DFT results

reaction BOF(g) + e⁻ → BO⁺(g) + F⁻(g) + e⁻ | CCSD(T)//ωB97X-D3(BJ) (remark: not checked against measurements) | E$_{th}$ (thermochemical, 0 K): 16.52 eV